First-principles data

crystal & space group & theory & remark & highest zone-center phonon [cm⁻¹] \\
\hline
Pt$_3$SeTe$_5$ & P31m, #157 & PET-OMAD-S (machine-learned potential) & without LO-TO splitting & 181 \\
SrZnOTe & P6$_3$mc, #186 & DFT-PBEsol & without LO-TO splitting & 570 \\
VMoRu & P4/nmm, #129 & DFT-PBEsol & without LO-TO splitting & 293 \\
Mg3Zn2Sn & P4/mmm & DFT-PBEsol & without LO-TO splitting & 237 \\
Fe$_3$Pt$_2$Ni & P4/mmm, #123 & DFT-PBEsol & without LO-TO splitting & 280 \\
VMo$_2$CrN$_4$ & P-6m2, #187 & DFT-PBEsol & without LO-TO splitting & 677 \\
V$_2$TiO$_5$ & Cmcm, #63 & PET-OMat-S (machine-learned potential) & without LO-TO splitting & 719 \\
Cu$_2$Bi$_2$O$_2$SSe & P4mm, #99 & rVV10 & without LO-TO splitting & 408 \\
IrPTe & Pca2$_1$, #29 & PET-OMAD-S (machine-learned potential) & without LO-TO splitting & 389 \\
In$_3$GaAs$_2$Sb$_2$ & C2/m, #12 & PET-MAD-S 1.6 (machine-learned potential) & without LO-TO splitting & 171 \\
CoPSe & P2$_1$/c, #14 & DFT-PBEsol & without LO-TO splitting & 430 \\
Pd$_3$AuSn$_6$ & R-3m, #166 & PET-OMAD-S (machine-learned potential) & without LO-TO splitting & 177 \\
Ta$_4$W$_5$ & P-3m1, #164 & DFT-PBEsol & without LO-TO splitting & 200 \\
MnGe4Se5 & I4 & SevenNet-l3i5 (machine-learned potential) & without LO-TO splitting & 159 \\
ordered AlAs$_{0.4}$Sb$_{0.6}$ & Cm, #8 & PET-OMat-S (machine-learned potential) & without LO-TO splitting & 336 \\
BaPdBiSb & Cmcm & DFT-PBEsol & without LO-TO splitting & 181 \\